Simulation summary

According to r²SCAN, YPt8P2 in C2/m has a states at the Fermi level per eV per atom of its element (Y 4d) of 0.27, a states at the Fermi level per eV per atom of its element (Pt 5d) of 0.37 and a states at the Fermi level per eV per atom of its element (P 3p) of 0.22.
According to HSE06, Pt4BaAs6 in #15 has a computed band gap of 0.57 eV.